LuAuO2 [R-3m] by r2SCAN+rVV10 -> formation energy -2.44 eV per atom
hexagonal GdMo₂BeB₅ [P6₃/mmc] by DFT-r2SCAN -> formation energy -0.46 eV per atom